Calculated properties

1. BaSn in Cmcm: derived from the RPA on formation and cohesion (on PBEsol's orbitals) RPA formation energy of the compound per Ba atom -1.64 eV